Formula & Space group & Functional & Result \\
\hline
wurtzstannite Cu$_{2}$HgGeS$_{4}$ & - & r2SCAN shifted to the HSE06 gap & RI at 589 nm (along a) 2.95; b-axis refractive index at 589 nm 3.06; refractive index at 589 nm for light polarized along c 3.08 \\
Ca$_{3}$La$_{5}$Te$_{8}$ & R$\bar{3}$m & r2SCAN+rVV10 & Fermi-level DOS including spin-orbit effects 0.47 per eV per atom \\
KNpF6 & P-31c & r2SCAN & Np magnetic moment 1.77 Bohr magnetons \\
Co$_{2}$Ni$_{5}$Pd$_{2}$ & C2/m & r2SCAN & μ_0M_s 0.92 T; spin polarization at the Fermi level -70 % \\
EuZnCl4 & I41/a & r2SCAN+rVV10 shifted to the HSE06 gap & optical absorption edge at 1 μm⁻¹ (direct transitions only) 3.45 eV; calculated energy difference ΔE (absorption onset minus band gap) 0.11 eV; optical absorption edge at 10 μm⁻¹ (direct transitions only) 4.91 eV; direct-transition absorption coefficient α(589 nm) 0.00 per μm; ideal solar cell efficiency for a 0.5 μm thick absorber with direct absorption only 1.5 % \\
C$_{28}$H$_{34}$ & P$\bar{1}$ & r2SCAN+rVV10 & effective hole mass m$_{h}$ parallel to [110] 1.8 mₑ; hole mass m$_{h}$ at 5 degrees from [1$\bar{1}$0] 26 mₑ \\
Sr$_{2}$Mg$_{4}$Ag$_{3}$Zn & P$\bar{4}$m2 & r2SCAN & mean Sr Bader volume 22.0 Å3; mean Mg Bader volume 10.0 Å3; mean Ag Bader volume 44.0 Å3; mean Zn Bader volume 33.6 Å3 \\
C$_{18}$H$_{24}$CuN$_{2}$O$_{12}$ & P$\bar{1}$ & r2SCAN+rVV10 & volume per atom 8.7 Å3/atom \\